Relaxed structures from a DFT study of an In dangling bond (backed by two As and two O) near the interface of Al2O3 on In-terminated InAs(001)

They can include metastable forms and reference structures, such as a clean host or a free molecule. Learned potentials proposed many of the starting structures, and made any amorphous part.

A reaction's end (Al62As40FH2In48O104, net moment 1 μB), relaxed in r2SCAN:
257
Lattice="12.2171 0 0 0 12.2171 0 -0.1269 -0.2775 28.9809" pbc="T T T"
In 3.287 5.432 0.018
O 10.127 10.023 0.007
In 2.693 0.166 0.326
In 8.943 6.123 0.539
In 6.304 8.732 0.496
In 11.932 9.023 0.472
In 6.161 2.963 0.593
In 9.208 11.842 0.622
As 1.384 4.172 1.438
As 4.441 7.304 1.634
As 1.452 10.559 1.766
As 10.733 1.316 1.9
As 4.407 1.472 1.863
As 7.401 10.584 1.987
As 7.55 4.554 2.102
As 10.635 7.394 2.057
In 0.068 5.778 3.228
In 2.991 8.942 3.192
In 2.853 2.99 3.329
In 9.155 2.909 3.357
In 9.05 9.016 3.391
In 0.017 12.032 3.439
In 5.892 12.128 3.437
In 5.901 6.015 3.47
As 1.496 7.414 4.786
As 1.478 1.396 4.936
As 7.558 1.391 4.862
As 4.402 4.429 4.934
As 10.706 4.393 4.875
As 7.51 7.516 4.929
As 4.434 10.463 4.857
As 10.618 10.524 4.904
In 9.094 5.929 6.334
In 12.15 8.919 6.346
In 6.013 2.9 6.393
In 6.007 9.032 6.446
In 2.977 12.027 6.408
In 9.066 12.059 6.404
In 12.128 2.863 6.461
In 2.94 5.981 6.473
As 4.514 1.339 7.927
As 7.56 4.429 7.9
As 10.609 7.416 7.907
As 1.425 10.495 7.892
As 10.569 1.362 7.965
As 1.415 4.414 7.976
As 4.516 7.481 7.979
As 7.542 10.554 7.963
In 2.965 2.863 9.44
In 9.076 8.959 9.412
In 3 9.056 9.448
In 12.117 12.018 9.425
In 9.051 2.92 9.475
In 6.043 5.916 9.482
In 12.055 5.871 9.511
In 6.035 12.083 9.512
As 1.475 7.438 10.859
As 10.614 10.473 10.931
As 1.401 1.355 10.965
As 7.554 1.414 11.045
As 4.52 4.333 10.98
As 7.575 7.452 10.99
As 4.483 10.585 11.032
As 10.536 4.366 11.118
In 2.956 5.91 12.395
In -0.007 8.943 12.38
In 9.097 12.011 12.443
In 2.949 -0.067 12.548
In 6.011 8.964 12.485
In 5.97 2.832 12.639
In 12.07 2.759 12.597
In 9.042 5.975 12.646
As 4.369 7.488 13.906
As 7.468 10.617 13.941
As 1.415 4.413 13.964
As 10.765 7.489 13.96
As 1.429 10.517 13.954
As 10.684 1.069 14.157
As 4.411 1.372 14.241
As 7.315 4.561 14.174
H 9.596 4.112 14.699
In 9.302 9.299 15.194
In 8.908 2.542 15.369
In 3.17 3.319 15.54
In 0.01 5.933 15.549
In 2.953 9.135 15.523
In 5.697 6.048 15.686
F 8.202 7.491 15.711
In 12.102 11.651 15.73
In 5.888 11.894 15.712
O 7.245 1.35 15.949
O 4.764 10.075 16.12
O 11.071 9.906 16.301
O 3.973 5.044 16.529
O 11.032 5.066 16.881
O 1.377 6.742 16.997
O 6.279 7.46 17.124
O 3.718 7.757 17.142
O 1.221 0.104 17.231
O 8.329 9.715 17.218
O 2.382 2.638 17.349
Al 5.146 8.777 17.267
O 8.921 2.646 17.423
Al 7.975 7.914 17.527
O 1.745 9.67 17.488
Al 3.008 6.127 17.609
O 9.817 7.703 17.594
Al 7.299 1.381 17.729
O 11.453 1.773 17.787
O 8.21 5.349 17.777
Al 9.876 5.933 17.76
O 6.021 0.113 17.903
Al 0.922 1.708 17.934
Al 10.781 9.168 17.88
Al 1.361 8.107 18.136
O 8.672 0.421 18.39
Al 1.876 11.175 18.402
Al 8.674 10.906 18.479
Al 8.225 3.796 18.557
O 5.741 9.676 18.609
Al 9.976 1.734 18.708
O 6.732 2.798 18.715
O 10.433 10.647 18.799
O 3.45 11.505 18.93
Al 2.935 3.152 18.972
O 2.602 4.886 18.97
O 12.042 8.476 18.951
Al 5.13 11.283 18.997
O 2.442 7.36 19.314
O 7.636 7.683 19.325
O 5.534 5.125 19.414
O 10.018 5.884 19.505
O 1.588 2.145 19.601
O 9.199 3.035 19.851
Al 6.385 6.515 19.866
O 8.053 10.225 19.934
O 0.788 11.548 19.882
Al 5.808 3.541 20.04
O 4.233 2.65 20.087
Al 11.19 11.516 20.145
Al 6.594 9.171 20.181
O 10.607 0.94 20.302
O 5.282 7.843 20.307
Al 1.942 5.709 20.438
O 0.233 6.195 20.367
O 11.537 3.413 20.495
Al 11.126 5.063 20.572
Al 11.653 7.838 20.59
Al 3.578 7.922 20.554
Al 9.04 6.66 20.81
O 5.564 10.818 20.769
Al 0.828 2.814 21.044
O 9.91 8.184 20.96
O 7.447 6.089 21.244
O 2.99 9.433 21.235
Al 1.535 -0.041 21.422
Al 10.092 2.409 21.36
Al 8.941 9.755 21.42
O 3.11 6.518 21.504
O 10.619 10.553 21.527
O 3.293 0.103 21.624
Al 4.226 1.664 21.646
O 6.696 3.594 21.575
O 1.72 4.24 21.582
O 5.924 1.104 21.663
O 10.094 5.563 21.89
O 7.367 8.822 21.922
Al 4.097 10.674 21.921
O 0.316 8.3 21.984
O 0.828 1.418 22.109
Al 6.601 11.754 22.238
O 8.77 1.689 22.343
O 8.281 11.185 22.334
Al 1.68 9.355 22.523
O 0.856 10.95 22.472
Al 7.077 2.191 22.609
Al 7.09 5.161 22.713
O 3.825 2.718 22.94
O 10.98 2.989 22.934
O 5.286 5.178 23.008
Al 4.044 6.421 22.97
O 4.841 7.935 23.13
Al 11.431 10.779 23.103
O 5.368 10.949 23.174
Al 8.986 0.214 23.441
Al 1.505 4.594 23.362
O 0.135 5.632 23.41
Al 6.551 8.17 23.374
O 10.858 0.231 23.507
O 8.46 4.347 23.522
Al 10.436 4.99 23.592
O 3.024 10.408 23.601
Al 12.07 1.716 23.653
O 7.164 0.591 23.789
Al 0.029 7.45 23.801
Al 4.793 3.743 23.923
O 1.808 8.239 23.851
O 2.85 5.586 24.045
O 7.242 6.636 23.97
O 6.341 2.858 24.187
O 11.506 9.388 24.184
O 1.075 3.155 24.28
O 10.481 6.754 24.304
Al 4.271 11.327 24.45
O 8.948 11.349 24.942
O 6.584 9.094 24.96
O 4.495 0.703 25.061
Al 8.348 3.638 25.126
Al 2.69 9.186 25.074
O 0.644 0.909 25.237
Al 6.496 1.294 25.333
O 10.077 4.161 25.341
Al 7.503 10.481 25.529
O 4.51 4.526 25.556
Al 3.417 5.958 25.727
O 0.386 7.532 25.695
Al 7.338 6.414 25.762
O 3.591 7.758 25.773
O 4.228 10.167 25.784
O 8.184 2.019 25.9
Al 1.32 2.472 25.881
Al 12.005 9.281 25.906
Al 10.468 6.913 26.034
O 1.457 10.158 26.014
O 7.267 4.636 26.16
Al 5.225 8.447 26.173
O 6.463 11.747 26.221
O 11.405 10.927 26.422
Al 0.699 11.789 26.413
O 5.862 6.875 26.547
O 8.763 7.123 26.492
Al 9.722 11.187 26.54
Al 4.109 1.403 26.638
O 5.657 2.253 26.723
O 2.773 2.397 26.748
Al 5.679 4.053 26.776
Al 10.906 4.043 26.873
O 8.446 9.975 26.922
O 0.182 3.13 27.024
O 10.754 8.447 26.958
O 2.304 5.65 27.06
O 11.415 5.723 27.072
Al 5.129 10.989 27.119
Al 0.773 6.603 27.171
Al 8.735 1.792 27.605
O 4.058 -0.02 27.749
O 9.534 0.226 27.698
O 5.528 9.406 27.722
Al 9.106 8.579 27.764
O 10.06 2.91 27.945
O 0.972 0.361 27.996
H 9.108 5.046 28.047
O 5.031 4.261 28.406
O 0.981 7.579 28.553
O 7.56 1.56 28.848
In 11.943 2.038 28.811
O 8.021 7.734 28.931

A reaction's end (Al62As40FH2In48O104, net moment 1 μB), relaxed in r2SCAN:
257
Lattice="12.2171 0 0 0 12.2171 0 -0.1269 -0.2775 28.9809" pbc="T T T"
In 3.299 5.456 0.019
In 2.702 0.219 0.331
In 6.309 8.755 0.521
In 11.954 9.051 0.527
In 6.173 3.038 0.633
In 8.947 6.141 0.572
In 9.236 11.851 0.657
As 1.374 4.216 1.426
As 4.426 7.343 1.637
As 1.457 10.619 1.777
As 10.724 1.38 1.89
As 4.407 1.527 1.862
As 7.389 10.627 1.991
As 10.622 7.438 2.086
As 7.539 4.617 2.154
In 0.064 5.822 3.247
In 2.987 8.995 3.21
In 2.835 3.033 3.329
In 9.145 2.956 3.386
In 9.03 9.064 3.418
In 0.003 12.097 3.443
In 5.879 12.177 3.446
In 5.875 6.078 3.501
As 1.476 7.477 4.788
As 7.535 1.443 4.869
As 1.454 1.459 4.946
As 4.372 4.48 4.934
As 10.69 4.456 4.894
As 4.412 10.53 4.873
As 10.599 10.591 4.901
As 7.477 7.586 4.955
In 12.125 8.988 6.349
In 5.981 2.953 6.395
In 9.071 6 6.351
In 2.948 12.093 6.431
In 9.042 12.114 6.412
In 12.114 2.935 6.484
In 2.925 6.049 6.469
In 5.976 9.108 6.479
As 4.476 1.417 7.945
As 7.516 4.499 7.893
As 10.566 7.516 7.917
As 1.392 10.555 7.907
As 10.544 1.421 7.962
As 1.404 4.503 7.98
As 4.474 7.551 7.994
As 7.504 10.641 7.985
In 9.004 2.977 9.448
In 9.021 9.043 9.444
In 12.078 12.079 9.438
In 5.984 -0.059 9.54
In 2.944 2.962 9.461
In 6.008 5.987 9.485
In 12.051 5.99 9.488
In 2.951 9.111 9.478
As 1.383 1.425 10.948
As 1.392 7.555 10.933
As 10.567 4.403 11.035
As 4.465 4.454 11.026
As 7.535 7.501 11.009
As 10.537 10.589 10.97
As 7.472 1.545 11.053
As 4.448 10.628 11.056
In 2.911 -0.003 12.532
In 9.036 -0.029 12.451
In 2.865 5.998 12.452
In 9.116 5.992 12.545
In 5.938 8.984 12.537
In 12.153 9.114 12.457
In 12.05 2.822 12.562
In 5.939 2.998 12.688
As 7.428 10.72 13.928
As 1.404 4.387 13.996
As 4.273 7.523 14.032
As 10.748 7.553 14.014
As 1.242 10.82 14.009
As 10.557 1.304 14.188
As 4.412 1.397 14.234
As 7.385 4.601 14.281
F 7.633 7.66 14.275
H 7.594 6.721 14.492
In 9.33 9.471 15.163
In 8.738 2.688 15.429
In 2.857 9.37 15.38
In 0.041 5.953 15.537
In 3.092 3.198 15.607
In 5.869 11.927 15.722
In 5.541 6.022 15.891
In 11.918 11.97 15.931
O 7.208 1.386 16.119
O 4.67 10.092 16.202
O 11.083 10.03 16.305
O 3.942 4.811 16.639
O 10.786 5.246 16.682
O 6.683 7.787 16.654
O 1.496 6.621 16.994
Al 5.243 8.708 17.145
O 1.401 -0.01 17.226
O 8.361 9.993 17.219
O 4.236 7.295 17.335
O 9.184 2.785 17.45
O 1.837 9.483 17.427
O 2.328 2.561 17.458
O 9.608 7.832 17.466
O 11.524 1.361 17.695
Al 3.082 5.979 17.741
Al 9.66 6.029 17.672
Al 7.895 8.352 17.759
Al 10.757 9.212 17.823
Al 7.2 1.303 17.863
O 8.064 5.308 17.873
O 6.003 0.02 17.994
Al 1.004 1.51 18.06
Al 1.325 7.97 18.107
Al 1.94 10.993 18.353
O 8.68 0.535 18.505
Al 8.285 3.756 18.597
O 5.87 9.527 18.564
Al 8.725 11.031 18.576
Al 10.094 1.769 18.669
O 6.797 2.771 18.778
O 10.457 10.655 18.818
O 11.981 8.407 18.864
Al 5.157 11.099 18.997
O 3.479 11.24 18.99
Al 2.874 3.044 19.089
O 2.595 4.782 19.083
O 2.472 7.312 19.256
O 10.017 5.959 19.398
O 7.584 7.676 19.368
O 5.486 5.097 19.464
O 1.617 1.919 19.738
O 0.834 11.432 19.814
O 9.271 3.028 19.917
O 11.783 3.481 19.908
Al 6.373 6.464 19.908
O 8.09 10.167 19.937
O 4.263 2.578 20.105
Al 5.804 3.515 20.061
Al 11.27 11.468 20.147
O 10.694 0.913 20.273
O 0.23 6.193 20.328
Al 6.594 9.115 20.267
Al 11.14 4.992 20.351
O 5.287 7.792 20.388
Al 1.884 5.587 20.509
Al 3.565 7.844 20.52
Al 11.648 7.8 20.563
Al 9.079 6.604 20.795
O 5.602 10.689 20.767
O 9.909 8.15 20.968
Al 0.6 2.736 21.114
O 7.485 6.054 21.244
O 3.008 9.351 21.235
Al 1.647 -0.087 21.307
Al 10.019 2.236 21.332
Al 8.971 9.723 21.445
O 3.062 6.471 21.506
O 10.645 10.53 21.519
O 3.396 0.002 21.587
O 5.979 1.035 21.64
Al 4.259 1.584 21.646
O 6.724 3.556 21.582
O 1.599 4.171 21.64
O 10.176 5.487 21.776
Al 4.129 10.57 21.926
O 0.309 8.28 21.962
O 7.387 8.809 21.974
O 1.03 1.303 22.132
O 8.327 11.184 22.33
Al 6.629 11.7 22.268
O 11.331 2.773 22.404
O 0.898 10.916 22.382
O 8.804 1.697 22.469
Al 1.696 9.319 22.496
Al 7.067 2.141 22.611
Al 7.078 5.148 22.712
O 3.912 2.639 22.951
O 5.268 5.155 22.966
Al 4.009 6.391 22.969
Al 11.495 10.774 23.071
O 4.824 7.899 23.161
O 5.396 10.879 23.178
Al 1.41 4.581 23.383
Al 6.533 8.152 23.412
Al 9.005 0.17 23.509
O 10.895 0.21 23.504
O 8.523 4.435 23.484
O 0.057 5.654 23.479
Al 0.003 1.587 23.577
Al 10.356 5.218 23.573
O 3.042 10.368 23.589
O 7.159 0.545 23.8
Al 0.028 7.505 23.793
O 1.808 8.218 23.842
Al 4.824 3.721 23.914
O 2.804 5.543 24.042
O 7.214 6.611 23.986
O 6.425 2.884 24.168
O 11.557 9.406 24.17
O 0.987 3.116 24.262
O 10.403 6.895 24.261
Al 4.284 11.299 24.438
O 4.527 0.676 25.037
O 6.587 9.073 24.99
O 8.962 11.313 24.98
Al 8.361 3.627 25.061
Al 2.702 9.165 25.067
O 0.734 0.846 25.197
O 10.143 4.121 25.198
Al 6.523 1.271 25.344
O 4.546 4.543 25.526
Al 7.504 10.459 25.57
Al 3.397 5.93 25.717
O 0.341 7.535 25.678
Al 7.343 6.406 25.783
O 3.594 7.731 25.769
O 4.229 10.152 25.782
O 8.221 2.003 25.852
Al 1.328 2.435 25.854
Al 12.012 9.302 25.912
Al 10.47 6.97 26.015
O 1.471 10.135 26.016
O 7.306 4.621 26.136
Al 5.222 8.423 26.204
O 6.47 11.738 26.239
O 11.422 10.951 26.421
Al 0.737 11.775 26.421
O 8.77 7.115 26.502
Al 4.125 1.403 26.603
O 5.877 6.861 26.582
Al 9.733 11.158 26.601
O 5.669 2.261 26.667
O 2.811 2.43 26.66
Al 10.938 4.029 26.765
Al 5.704 4.058 26.763
O 10.73 8.494 26.926
O 0.209 3.127 26.983
O 2.281 5.647 27.047
O 11.39 5.719 27
O 8.427 9.97 26.967
Al 5.118 10.986 27.122
Al 0.751 6.597 27.154
Al 8.742 1.813 27.58
O 4.052 -0.006 27.726
O 9.504 0.229 27.715
O 5.512 9.405 27.734
O 10.077 2.929 27.849
Al 9.112 8.582 27.792
O 0.998 0.4 27.972
H 9.112 5.041 28.097
O 5.036 4.273 28.381
O 0.933 7.598 28.517
O 7.546 1.673 28.805
In 11.951 2.089 28.801
O 8.025 7.751 28.95
O 10.032 9.775 28.971

A reaction's end (Al62As40FH2In48O104, net moment 1 μB), relaxed in r2SCAN:
257
Lattice="12.2171 0 0 0 12.2171 0 -0.1269 -0.2775 28.9809" pbc="T T T"
In 3.308 5.458 0.023
O 10.137 10.058 0.046
In 2.725 0.209 0.334
In 6.313 8.759 0.522
In 11.948 9.043 0.491
In 6.186 3.016 0.614
In 8.952 6.146 0.554
In 9.221 11.883 0.63
As 1.394 4.203 1.435
As 4.446 7.33 1.647
As 1.469 10.595 1.763
As 10.738 1.369 1.894
As 4.429 1.512 1.872
As 7.406 10.627 1.994
As 7.561 4.592 2.139
As 10.641 7.42 2.071
In 0.079 5.807 3.24
In 2.993 8.973 3.206
In 2.853 3.015 3.334
In 9.157 2.935 3.388
In 9.052 9.05 3.395
In 0.018 12.07 3.43
In 5.901 6.047 3.494
In 5.895 12.157 3.456
As 1.503 7.442 4.801
As 1.475 1.424 4.94
As 7.56 1.41 4.887
As 10.712 4.429 4.889
As 4.401 4.452 4.941
As 7.512 7.556 4.94
As 4.437 10.49 4.873
As 10.621 10.561 4.901
In 9.094 5.966 6.347
In 12.15 8.96 6.35
In 6.006 2.923 6.407
In 2.968 12.052 6.42
In 9.06 12.066 6.429
In 12.13 2.896 6.473
In 2.958 6.011 6.487
In 6.008 9.061 6.472
As 4.504 1.361 7.939
As 7.551 4.462 7.901
As 10.601 7.47 7.911
As 1.424 10.518 7.91
As 10.566 1.386 7.964
As 1.427 4.446 7.978
As 4.528 7.505 8.008
As 7.539 10.567 8.005
In 12.104 12.044 9.434
In 2.951 2.881 9.455
In 9.036 2.94 9.463
In 6.057 5.937 9.518
In 12.08 5.94 9.486
In 9.063 8.962 9.475
In 2.999 9.076 9.472
In 6.01 12.1 9.537
As 1.457 7.494 10.902
As 1.395 1.364 10.978
As 7.52 1.459 11.046
As 4.493 4.365 10.988
As 10.571 4.401 11.037
As 10.595 10.523 10.957
As 7.614 7.407 11.073
As 4.474 10.591 11.071
In 2.933 5.932 12.417
In 0.018 9.059 12.428
In 6.016 8.953 12.508
In 9.064 12.07 12.451
In 2.896 -0.084 12.587
In 12.061 2.818 12.562
In 5.919 2.861 12.648
In 9.163 5.921 12.721
As 4.343 7.505 13.932
As 7.446 10.646 13.941
As 1.415 4.408 13.982
As 10.8 7.565 13.98
As 10.591 1.223 14.146
H 9.63 4.472 14.05
As 1.314 10.656 14.082
As 7.282 4.533 14.233
As 4.369 1.375 14.255
In 9.281 9.332 15.193
In 8.707 2.592 15.309
In -0.005 5.939 15.535
In 2.895 9.161 15.518
In 3.118 3.278 15.612
In 5.62 6.023 15.732
F 8.145 7.524 15.693
In 5.818 11.863 15.715
In 11.921 11.881 15.902
O 7.153 1.308 15.983
O 4.724 10.051 16.15
O 11.019 9.998 16.32
O 3.919 5.006 16.575
O 10.91 5.036 16.746
O 1.323 6.677 17.049
O 3.689 7.706 17.123
O 1.306 0.086 17.238
O 6.253 7.423 17.174
O 8.279 9.712 17.214
Al 5.103 8.736 17.282
O 2.315 2.628 17.428
O 8.951 2.649 17.357
Al 7.951 7.924 17.508
O 1.726 9.614 17.474
O 9.801 7.702 17.55
Al 7.213 1.319 17.745
O 11.431 1.492 17.651
Al 9.828 5.917 17.703
Al 2.968 6.092 17.662
O 8.163 5.325 17.779
O 5.962 0.063 17.941
Al 10.774 9.162 17.864
Al 0.906 1.639 18.01
Al 1.337 8.067 18.149
O 8.63 0.396 18.353
Al 1.883 11.112 18.38
Al 8.202 3.749 18.509
Al 8.648 10.882 18.477
Al 9.951 1.676 18.607
O 5.724 9.621 18.627
O 6.7 2.771 18.686
O 10.401 10.619 18.806
O 2.564 4.854 19.032
O 12.024 8.477 18.959
Al 5.11 11.218 19.034
O 3.429 11.404 18.99
Al 2.831 3.112 19.077
O 2.449 7.337 19.306
O 7.668 7.656 19.33
O 5.506 5.097 19.402
O 10.001 5.892 19.447
O 1.482 2.1 19.683
O 9.141 2.936 19.792
Al 6.382 6.48 19.819
O 8.04 10.209 19.94
O 0.793 11.485 19.851
Al 5.78 3.514 20.026
O 4.202 2.619 20.114
Al 11.209 11.475 20.122
O 10.628 0.904 20.213
O 11.517 3.455 20.201
Al 6.592 9.141 20.201
O 5.292 7.797 20.315
O 0.217 6.222 20.371
Al 11.112 5.075 20.507
Al 1.893 5.656 20.488
Al 3.583 7.872 20.546
Al 11.645 7.848 20.609
Al 9.003 6.701 20.709
O 5.587 10.758 20.794
O 9.904 8.2 20.942
Al 10.091 2.343 21.228
Al 0.589 2.771 21.183
O 7.444 6.081 21.212
O 3.017 9.379 21.256
Al 1.626 -0.111 21.355
Al 8.95 9.758 21.417
O 3.082 6.489 21.515
O 10.64 10.545 21.525
O 3.378 0.026 21.62
O 5.961 1.08 21.634
O 6.707 3.583 21.551
O 1.588 4.221 21.629
Al 4.239 1.619 21.66
O 10.112 5.622 21.845
O 7.377 8.821 21.94
O 0.307 8.29 22.018
Al 4.139 10.602 21.957
O 1.043 1.315 22.136
Al 6.622 11.734 22.235
O 8.316 11.207 22.319
O 8.841 1.74 22.38
O 0.901 10.907 22.432
O 11.323 2.748 22.518
Al 1.71 9.321 22.528
Al 7.104 2.176 22.573
Al 7.082 5.174 22.68
O 3.901 2.671 22.97
O 5.281 5.178 22.983
Al 4.024 6.409 22.975
O 4.834 7.926 23.129
Al 11.483 10.761 23.083
O 5.415 10.923 23.202
Al 9.027 0.22 23.442
Al 1.414 4.608 23.391
Al 6.545 8.173 23.387
O 10.912 0.198 23.521
O 8.511 4.452 23.483
O 0.048 5.668 23.5
Al 0.005 1.58 23.6
Al 10.323 5.268 23.608
O 3.061 10.384 23.618
O 7.191 0.607 23.767
Al 0.027 7.518 23.827
Al 4.841 3.741 23.918
O 1.817 8.236 23.883
O 2.809 5.578 24.048
O 7.23 6.642 23.982
O 6.443 2.911 24.163
O 11.554 9.411 24.211
O 1.043 3.134 24.277
O 10.419 6.927 24.323
Al 4.302 11.327 24.459
O 8.966 11.359 24.942
O 6.599 9.091 24.98
O 4.54 0.708 25.052
Al 8.342 3.651 25.058
Al 2.72 9.188 25.093
O 0.749 0.86 25.221
O 10.114 4.175 25.232
Al 6.539 1.302 25.321
O 4.547 4.56 25.535
Al 7.526 10.481 25.537
Al 3.404 5.951 25.717
O 0.358 7.544 25.72
Al 7.364 6.44 25.779
O 3.622 7.751 25.78
O 4.247 10.176 25.804
O 8.225 2.034 25.863
Al 1.352 2.455 25.865
Al 12.027 9.309 25.943
O 7.307 4.655 26.14
Al 10.49 6.979 26.07
O 1.485 10.146 26.053
Al 5.25 8.447 26.207
O 6.493 11.759 26.219
O 11.431 10.958 26.443
Al 0.747 11.787 26.439
O 8.784 7.153 26.523
Al 9.744 11.217 26.544
Al 4.147 1.428 26.621
O 5.905 6.89 26.599
O 5.69 2.288 26.676
O 2.814 2.429 26.717
Al 10.935 4.041 26.779
Al 5.712 4.088 26.767
O 8.475 9.999 26.933
O 0.201 3.123 26.985
O 11.407 5.721 27.045
O 10.776 8.489 27.013
O 2.302 5.652 27.058
Al 5.155 11.011 27.127
Al 0.771 6.596 27.184
Al 8.75 1.83 27.58
O 4.09 0.015 27.745
O 9.539 0.259 27.697
O 5.551 9.43 27.74
Al 9.119 8.618 27.808
O 10.077 2.952 27.881
O 1.005 0.397 28.001
H 9.07 5.049 28.071
O 5.049 4.28 28.393
O 0.973 7.562 28.571
O 7.568 1.628 28.818
In 11.95 2.087 28.799
O 8.035 7.769 28.965
